Calculated properties

[DFT (LDA)] anatase TiO2 supercell of 16 formula units with 1 In and 1 P substituting for Ti, lowest-energy ordering among those searched, stress-free, space group Pm, ideal anatase axes with a ≤ b, single domain at 0 K, strain fixed (remark: the same calculation in r2SCAN+rVV10 missed its lab check; the cell is polar, so this may be a frozen ferroelectric's response): average static dielectric constant = 61.3, static dielectric constant ε_0 in the a direction = 59.4, b-axis static k value = 102, static k value in the c direction = 22.2
[rev-vdW-DF2//r2SCAN+rVV10] hydroxylated monoclinic HfO2(-111), with 2.3 terminal OH and 2.3 bridging OH per nm², reaction OH* + NH3 → NH2* + H2O (surface group's replacement), 1.31 nm² cell (remark: not checked against measurements; no saddle was found; the barrier may be largely the molecule's release from another site): E_a (from the adsorbed state) = 2.10 eV
[HSE06 at r2SCAN's lattice] beta-Ga2O3 (C2/m), Be on Ga's site next to Cl on O's site, charge +2, at a 4-fold site of Ga and a 3-fold site of O, C1 symmetry (remark: the ground state's spin is unsure): interatomic distance d_Be–O from the defect Be, averaged over 3 adjacent O atoms = 1.594 Å, bond length r(Cl–O) in the defect centre = 1.656 Å
[DFT-r2SCAN] amorphous In-Ga oxide (In:Ga = 3:1), O atom (bonded to 2 In and 1 Ga; 1.89 Å from the defect) at interstitial H (charge +1; as a hydroxyl; nearest metals Ga at 2.5 Å, In at 2.5 Å, Ga at 2.7 Å, In at 2.7 Å and Ga at 3.0 Å) (remark: not checked against measurements; a learned potential made the glass; includes a lasting rearrangement of the glass; without the cell's charged background, about 0.2 eV higher per unit of positive charge; with the core hole its sign may differ): initial-state oxygen 1s core-electron binding energy minus its mean value in the film without defects = 0.48 eV, O 1s binding energy shift in the initial-state approximation, relative to the same atom without the defect = 0.48 eV
[PBEsol on HSE06 geometries] rutile SnO2 (P42/mnm), Cd on Sn's site, charge 0, spin 1, about D2h symmetry (remark: such values missed their lab check; not corrected for spin contamination; values under 150 MHz may be the supercell's): spin-spin contribution to the zero-field splitting D = -661 MHz, magnitude of the zero-field splitting parameter E (spin-spin contribution only) = 28 MHz
[HISS] near-interface oxygen vacancy in the a-Al2O3/ZnO(11-20) stack, 3-coordinate site (bonded to Al) in a-Al2O3, 2.3 Å away from interface 2, electron chemical potential at the ZnO VBM, O2 molecules as reservoir (remark: one site in one model; not converged with the cell's size; not checked against measurements): E^f (q = +1) = 2.82 eV, E^f (q = 0) = 6.11 eV
[DFT-r2SCAN] amorphous form of InGaZnO4, In atom (bonded to 6 O; 3.39 Å from the defect) at interstitial H (charge +1; as a hydroxyl; nearest metals Ga at 2.3 Å, In at 2.5 Å, Zn at 2.5 Å, In at 2.8 Å and In at 3.4 Å) (remark: not checked against measurements; a learned potential made the glass; includes a lasting rearrangement of the glass; without the cell's charged background, about 0.2 eV higher per unit of positive charge; with the core hole its sign may differ): initial-state indium 1s core-electron binding energy minus its mean value in the film without defects = 0.00 eV, In 1s binding energy shift in the initial-state approximation, relative to the same atom without the defect = -0.02 eV
[DFT-r2SCAN] wurtzite Zn0.67Mg0.33O with Si on 4.17% of the cation sites and compensating vacancies on 4.17% of the cation sites, stress-free, one quasi-random Zn28Mg16Si2O48 cell (remark: not checked against measurements): v_L along c at constant D = 6.48 km/s
[RPBE on r2SCAN+rVV10 geometries] slab of hexagonal wurtzite Al0.86Sc0.14N(0001) in contact on both sides with the N-terminated surface of short-circuited WN(0001) electrodes, WN of NiAs structure type constrained to the film's in-plane cell, ordered alloy 8 cationic layers thick with minority cations along zigzag chains, one domain, sharp interfaces (remark: the same calculation in r2SCAN+rVV10 missed its lab check; an electrode reconstructed; includes any change in the interface's bonding): electron barrier change ΔΦ_n upon polarization switching (away from the electrode minus toward it) = -0.28 eV
[RPBE//r2SCAN+rVV10] α-cristobalite SiO2(101) surface with a single-silanol density of 4.9 nm⁻², reaction O-Co(iPr-amd)* + H2S → O-Co(SH)* + HiPr-amd (co-reactant's ligand exchange; following O-H* + Co(iPr-amd)2 → O-Co(iPr-amd)* + HiPr-amd; the grafted Co is bonded to one O and one OH of the surface; iPr-amd = N,N'-diisopropylacetamidinato), 1.63 nm² simulation cell (remark: r2SCAN+rVV10 missed its lab check on barriers; the reference surface isn't in its lowest form; the reference surface relaxed to a lower form): activation barrier from the adsorbed state = 0.23 eV, transition-state energy relative to the separated reactants = 0.26 eV, E_a,rev (from adsorbed products) = 0.91 eV, overall reaction barrier, maximum energy rise from any state to a subsequent state, including product desorption = 0.26 eV
[r2SCAN on HSE06 geometries] diamond (carbon), vanadium at a substitutional site, charge -1, spin 1, about Td symmetry, nucleus: C with 3 C at 1.49 Å and 1 V at 1.82 Å, 1.82 Å from the atom with the most spin, mean of 4 alike: site spin magnetisation (Voronoi-cell integration) = 0.015 electrons
[detailed balance with unit sticking on optB88-vdW//rev-vdW-DF2] BHF2 adsorbed on the Rh(100) surface (remark: the same calculation in rev-vdW-DF2 missed its lab check on binding energies; some starts fell apart, so it may be short-lived): common logarithm of the desorption rate coefficient k_des in s⁻¹ at 200 °C = 13.3, common logarithm of the desorption rate coefficient k_des in s⁻¹ at 300 °C = 13.3, common logarithm of the desorption rate coefficient k_des in s⁻¹ at 400 °C = 13.4
[DFT-PBEsol] a single P adatom on bare GaN(10-10) (remark: not checked against measurements): atomic adsorption energy with respect to the isolated atom (negative means binding) = -3.049 eV
[G0W0@ωB97X-D3(BJ)//ωB97X-D3(BJ)] gaseous Mg(NCO)2, name: bis(isocyanato)magnesium (remark: not checked against measurements): BE of occupied level 8 (levels counted from the highest, degeneracies grouped) = 33.4 eV
[LAK on r2SCAN geometries] amorphous In-Ga-Zn-O (In:Ga:Zn = 2:3:1), In atom (bonded to 6 O and 1 H; to 6 O without the defect; 2.06 Å from the defect) at an O vacancy holding one H (charge +1; as H on metal; the missing O was bonded to 3 In and 1 Ga; nearest metals In at 2.3 Å, In at 2.4 Å, Ga at 2.4 Å, In at 2.5 Å and Ga at 2.8 Å) (remark: such values missed their lab check, which had only other elements; a learned potential made the glass): ¹¹⁵In NQCC (C_Q) = -178 MHz
[ωB97M-V/SMD//B3LYP-D4] Sc–O bond cleavage in ScF2(H2O)-OSc(OH)2(H2O) (a cluster model of Sc2O3) by H3PO4 in aqueous solution, 3 additional explicit water molecules, 1 M etchant, pathway in which the metal first binds the incoming group (remark: this method missed its lab check; includes the metal's uptake of water; the metal may hold too few waters; forms with a further bridge, which can be much lower, were left out): E_el(product complex) − E_el(separated reactants) = -221.8 kJ mol⁻¹
[r2SCAN+rVV10] pristine (11-20) facet of AlN, neutral Mg atom on Al's site, computational cell spanning 1.07 nm^2 (remark: this method missed its lab check; a state is metallic, and so sensitive to the k-mesh): third-layer segregation energy relative to the fifth layer, negative if favourable = -0.17 eV
[DFT-r2SCAN] OsAl (Pm-3m, #221), K diffusion via vacancies, occupying the Al lattice site, associated with a missing Al atom: Bader charge on K at the saddle point = 0.46 e, K magnetic moment at the saddle point = 0 Bohr magnetons, V_rel (saddle point) = 16.7 Å3, shortest K–Al separation in the transition-state geometry = 2.41 Å, shortest K–Os separation in the transition-state geometry = 2.76 Å
[rev-vdW-DF2//r2SCAN+rVV10] Si(100)-2×1 with the dangling bond of every dimer atom saturated by one Cl, etch step (*O)2(*SiCl)SiCl + Cl2(g) → (*O)2SiCl2 + *SiCl2 (Cl2 breaking the Si-Si dimer bond; O inserted in two of its back bonds), lateral cell size: 1.18 nm² (remark: not checked against measurements): reactant adsorption energy (negative if bound) = -0.15 eV, relative energy of the product (separated reactants = 0) = -2.69 eV
[TASK on r2SCAN geometries] substitutionally Ce-doped MgZnO2 (Pmc21, 12.5% of Mg sites, 2.6×10²¹ cm⁻³), non-SOC calculation, ordered alloy host at its undoped r2SCAN lattice constants, periodic neutral impurity array (remark: not checked against measurements; the mass is rough, as the band is strongly mixed): zone-folding-corrected Fermi velocity ratio v_F(doped)/v_F(undoped band) = 0.80
[DFT-HSE06] zinc-blende GaAs (F-43m), Mg on Ga's site next to a vacancy of As, charge +1, spin 1/2, about C3v symmetry, nucleus: Ga with 4 As at 2.46 to 2.48 Å, 3.82 Å from the atom with the most spin, mean of 6 alike (remark: this charge is never the stable one; not fully relaxed; the isotropic part lacks core polarization): ⁶⁹Ga A-tensor eigenvalue of least magnitude = 32.6 MHz, intermediate-magnitude principal value of the ⁶⁹Ga hyperfine tensor = 33.2 MHz, ⁶⁹Ga A-tensor eigenvalue of largest magnitude = 38.3 MHz
[ωB97M-V/C-PCM//B3LYP-D4] oxidation of the Si-H bond of SiH2(SiH3)-H by H2O2 in HCl-containing aqueous solution, SiH2(SiH3)-H modelling Si, 3 extra waters included explicitly, relative to the preassociated etchant at 1 M, single-step oxidation path (remark: this method missed its lab check): complexation free energy at 25 °C (reactant complex minus separated reactants) = 34.3 kJ mol⁻¹, Gibbs energy ΔG of the post-reactive complex relative to the reactants at infinite separation (25 °C) = -402.5 kJ mol⁻¹
[optB86b-vdW] stack of α-In2Se3-type Ga2Se3 (fourfold side up), α-In2Se3-type Ga2Se3 (fourfold side down) and α-In2Se3-type Ga2Se3 (fourfold side up) (bottom to top) in AcBbA BcCaB CbAaC stacking, stacking listed bottom to top, anions in uppercase (remark: not checked against measurements; sensitive to the choice of valence shells): layer-layer binding energy per vdW interface = 19.72 meV/Å^2
[DFT-HSE06] tungstic oxide (P21/c, #14), point defect Cd_{W}: nearest-neighbour Cd–O distance, charge state +1 = 2.13 Å, off-centre displacement of the Cd atom at charge +1 = 0.36 Å, nearest-neighbour Cd–O distance, charge state 0 = 2.10 Å, off-centre displacement of the Cd atom at charge 0 = 0.25 Å, nearest-neighbour Cd–O distance, charge state -4 = 2.14 Å, off-centre displacement of the Cd atom at charge -4 = 0.10 Å